Calculated properties

Hf3PtSe8 (P1) (Cm order) was studied in r2SCAN0 (remark: doubtful: a label or description may not fit the structure that was computed), where its theoretical band-gap energy equals 1.49 eV.
Within r2SCAN meta-GGA, Hg2Ge2TeSe (P21/m) (remark: doubtful: it includes the strain energy of another functional's geometry) is found to have a ΔHf of -0.01 eV per atom.
Within HSE06 hybrid DFT, C14H14I6Sn (Cc) (under 3 GPa) is found to have an electron band mass of 0.28 m_e.
Cd2GaLiTe4 (I-4) was studied in DFT-LDA, where its ΔHf equals -0.43 eV per atom.
Within SevenNet-l3i5 (machine-learned potential), AuInNi8Sn2 (P3m1) (under 8 GPa) is found to have a cell volume per atom of 13.2 Å³/atom.
thortveitite (O7Sc2Si2) (C2/m) was studied in DFT (PBEsol) (remark: without LO-TO splitting), where its ω_max(Γ) equals 1136 cm⁻¹.
Al3B5N8 (P-6m2) (at 4 GPa) was studied in r2SCAN+D3(BJ), where its cell volume per atom equals 10.3 Å³/atom.
Within TM, MnP-type IrSi (Pnma) (+1.5% (001) biaxial strain, out-of-plane dimension fixed) is found to have a density of electronic states g(E) within roughly 0.2 eV on either side of the Fermi level of 0.424 states/eV per atom, a strain energy of 10.10 meV atom⁻¹ and a mean in-plane stress (negative in compression) of 7.614 GPa.